Calculated properties

compound, space group, functional, remark, mixing enthalpy with respect to Pn-3m Ag2O and Pn-3m Ag2S [meV per atom]
Ag8SO3, F-43m, PBE+D3(BJ), doubtful: it includes the strain energy of another functional's geometry, 21.81